Computed values

With vdW-DF2, we obtain for CdCl2-type nickelous iodide (remark: not the ground state) a magnetic moment per atom of 0.67 μB/atom.